Computed values

## MnCrNb2 [#225]
AM05 results
elastic constant C44: 62.34 GPa
Poisson's ratio (Hill average): 0.331
longitudinal speed of sound in a polycrystal: 6.339 km/s
transverse speed of sound in a polycrystal: 3.184 km/s
elastic Debye temperature: 440.7 K

## PdMn4Sc5 [#123]
MACE-MPA-0 (machine-learned potential) results
elastic constant C44: 45.64 GPa
Poisson's ratio (Hill average): 0.268
longitudinal speed of sound in a polycrystal: 4.577 km/s
transverse speed of sound in a polycrystal: 2.577 km/s
elastic Debye temperature: 328.3 K

## USi3 [#221]
DFT (r2SCAN) results
elastic constant C44: 119.4 GPa
Poisson's ratio (Hill average): 0.198
longitudinal speed of sound in a polycrystal: 5.746 km/s
transverse speed of sound in a polycrystal: 3.525 km/s
elastic Debye temperature: 459.2 K

## GaAl4P4As [I-4]
MACE-MPA-0 (machine-learned potential) results
elastic constant C44: 58.83 GPa
Poisson's ratio (Hill average): 0.297
Vickers hardness (empirical estimate): 6.491 GPa
longitudinal speed of sound in a polycrystal: 7.108 km/s
transverse speed of sound in a polycrystal: 3.819 km/s
elastic Debye temperature: 458.6 K

## InBiSe2Te [#166]
PET-OMat-S+D3(BJ) (machine-learned potential) results
elastic constant C44: 7.80 GPa
Poisson's ratio (Hill average): 0.363

## TiMn2NiO6 [#146]
DFT-PBEsol results
elastic constant C44: 77.99 GPa
largest spin moment on one atom: 3.703 μB
Poisson's ratio (Hill average): 0.310
longitudinal speed of sound in a polycrystal: 7.446 km/s
transverse speed of sound in a polycrystal: 3.905 km/s
elastic Debye temperature: 611.3 K

## SnTi3 [#221]
DFT (r2SCAN) results
elastic constant C44: 97.20 GPa
Poisson's ratio (Hill average): 0.319

## CrMg3O6 [#146], on the lattice of Mg3MoO6
MACE-MPA-0 (machine-learned potential) results
elastic constant C44: 29.98 GPa
Poisson's ratio (Hill average): 0.330
longitudinal speed of sound in a polycrystal: 6.777 km/s
transverse speed of sound in a polycrystal: 3.411 km/s
elastic Debye temperature: 512.6 K

## MgRb2F2I2 [#139]
SevenNet-0 (machine-learned potential) results
elastic constant C44: 3.90 GPa
Poisson's ratio (Hill average): 0.275

## ZrTiFe2Ir2In2 [P-4m2]
PET-OMat-S (machine-learned potential) results
elastic constant C44: 90.51 GPa
Poisson's ratio (Hill average): 0.301
longitudinal speed of sound in a polycrystal: 4.758 km/s
transverse speed of sound in a polycrystal: 2.539 km/s
elastic Debye temperature: 335.8 K

## Na2H4InO4Br [P4/nmm]
SevenNet-l3i5+D3(BJ) (machine-learned potential) results
elastic constant C44: 21.02 GPa
Poisson's ratio (Hill average): 0.333
longitudinal speed of sound in a polycrystal: 3.999 km/s
transverse speed of sound in a polycrystal: 2.003 km/s
elastic Debye temperature: 280.8 K

## GaCu2Ca [#166]
MACE-MPA-0 (machine-learned potential) results
elastic constant C44: 13.60 GPa
Poisson's ratio (Hill average): 0.266
longitudinal speed of sound in a polycrystal: 4.070 km/s
transverse speed of sound in a polycrystal: 2.299 km/s
elastic Debye temperature: 282.2 K

## Pt3PdCo4 [P4mm]
PET-OMat-S (machine-learned potential) results
elastic constant C44: 108.5 GPa
Poisson's ratio (Hill average): 0.279
longitudinal speed of sound in a polycrystal: 4.515 km/s
transverse speed of sound in a polycrystal: 2.500 km/s
elastic Debye temperature: 349.4 K

## Sc3TaCo4 [P4/mmm]
MACE-MPA-0 (machine-learned potential) results
elastic constant C44: 52.61 GPa
Poisson's ratio (Hill average): 0.302
longitudinal speed of sound in a polycrystal: 5.285 km/s
transverse speed of sound in a polycrystal: 2.814 km/s
elastic Debye temperature: 379.3 K

## InSe [#194], started as wurtzite
r²SCAN+D3(BJ) results
elastic constant C44: 20.09 GPa
energy relative to the P63/mmc structure: 231.8 meV/atom

## Cd3Nb [#221]
DFT-PBEsol results
elastic constant C44: 71.96 GPa
Poisson's ratio (Hill average): 0.287
longitudinal speed of sound in a polycrystal: 4.449 km/s
transverse speed of sound in a polycrystal: 2.431 km/s
elastic Debye temperature: 302.4 K

## Co4FeNi5 [#123], on the lattice of Mn5FeCo4
DFT-PBEsol results
elastic constant C44: 126.9 GPa
largest spin moment on one atom: 2.819 μB

## PbRbAs [#186]
PET-MAD-S 1.6+D3(BJ) (machine-learned potential) results
elastic constant C44: 18.16 GPa
Poisson's ratio (Hill average): 0.260
longitudinal speed of sound in a polycrystal: 2.709 km/s
transverse speed of sound in a polycrystal: 1.543 km/s
elastic Debye temperature: 156.9 K

## Ni3Co4Ga [P4/mmm]
PET-OMat-S (machine-learned potential) results
elastic constant C44: 109.3 GPa
Poisson's ratio (Hill average): 0.323
longitudinal speed of sound in a polycrystal: 5.513 km/s
transverse speed of sound in a polycrystal: 2.817 km/s
elastic Debye temperature: 419.8 K

## GaIn5P3Sb3 [#156]
MACE-MPA-0 (machine-learned potential) results
elastic constant C44: 15.86 GPa
Poisson's ratio (Hill average): 0.330
Vickers hardness (empirical estimate): 2.831 GPa
longitudinal speed of sound in a polycrystal: 3.822 km/s
transverse speed of sound in a polycrystal: 1.927 km/s
elastic Debye temperature: 206.6 K

## CuPdCo4 [#174]
DFT-PBEsol results
elastic constant C44: 75.20 GPa
Poisson's ratio (Hill average): 0.326
longitudinal speed of sound in a polycrystal: 5.785 km/s
transverse speed of sound in a polycrystal: 2.937 km/s
elastic Debye temperature: 436.1 K

## NiInSb [#216]
DFT-PBEsol results
elastic constant C44: 32.49 GPa
Poisson's ratio (Hill average): 0.329
longitudinal speed of sound in a polycrystal: 4.205 km/s
transverse speed of sound in a polycrystal: 2.125 km/s
elastic Debye temperature: 262.5 K

## GaCo9Sc2 [#123]
MACE-MPA-0 (machine-learned potential) results
elastic constant C44: 73.84 GPa
Poisson's ratio (Hill average): 0.391
longitudinal speed of sound in a polycrystal: 5.105 km/s
transverse speed of sound in a polycrystal: 2.163 km/s
elastic Debye temperature: 314.0 K

## Cd2Co2Ir2ZrHf [#115], on the lattice of HfZrIr2Co2In2
MACE-MPA-0 (machine-learned potential) results
elastic constant C44: 88.64 GPa
Poisson's ratio (Hill average): 0.364
longitudinal speed of sound in a polycrystal: 4.180 km/s
transverse speed of sound in a polycrystal: 1.932 km/s
elastic Debye temperature: 254.7 K

## Ga2TlAg3S6 [#82]
PET-OMAD-S (machine-learned potential) results
elastic constant C44: 23.72 GPa
Poisson's ratio (Hill average): 0.369
longitudinal speed of sound in a polycrystal: 4.043 km/s
transverse speed of sound in a polycrystal: 1.843 km/s
elastic Debye temperature: 220.0 K

## Fe3V [#223]
DFT (r2SCAN) results
remark: doubtful
elastic constant C44: 50.37 GPa
largest spin moment on one atom: 2.650 μB
Poisson's ratio (Hill average): 0.280
longitudinal speed of sound in a polycrystal: 5.901 km/s
transverse speed of sound in a polycrystal: 3.264 km/s
elastic Debye temperature: 469.3 K

## Sn2Pb2SSe3 [#99]
DFT-PBEsol results
elastic constant C44: 16.58 GPa
Poisson's ratio (Hill average): 0.265
longitudinal speed of sound in a polycrystal: 3.629 km/s
transverse speed of sound in a polycrystal: 2.051 km/s
elastic Debye temperature: 227.2 K

## Al2TaTi3C2 [#164]
PET-MAD-S 1.6 (machine-learned potential) results
elastic constant C44: 121.8 GPa
Poisson's ratio (Hill average): 0.189
longitudinal speed of sound in a polycrystal: 7.003 km/s
transverse speed of sound in a polycrystal: 4.335 km/s
elastic Debye temperature: 590.6 K

## CoPt2Nb [#123]
PET-OMat-S (machine-learned potential) results
elastic constant C44: 115.8 GPa
Poisson's ratio (Hill average): 0.305
longitudinal speed of sound in a polycrystal: 5.011 km/s
transverse speed of sound in a polycrystal: 2.656 km/s
elastic Debye temperature: 360.3 K

## FeCr2N [#194]
PET-OMat-S (machine-learned potential) results
elastic constant C44: 38.80 GPa
Poisson's ratio (Hill average): 0.401
longitudinal speed of sound in a polycrystal: 6.221 km/s
transverse speed of sound in a polycrystal: 2.532 km/s
elastic Debye temperature: 396.0 K

## MgSc3Au2 [P4/mmm]
PET-OMat-S (machine-learned potential) results
elastic constant C44: 43.86 GPa
Poisson's ratio (Hill average): 0.330
longitudinal speed of sound in a polycrystal: 3.746 km/s
transverse speed of sound in a polycrystal: 1.886 km/s
elastic Debye temperature: 229.4 K

## PdB [#141], on the lattice of CoB
MACE-MPA-0 (machine-learned potential) results
elastic constant C44: 275.1 GPa
Poisson's ratio (Hill average): 0.365
longitudinal speed of sound in a polycrystal: 8.598 km/s
transverse speed of sound in a polycrystal: 3.966 km/s
elastic Debye temperature: 669.1 K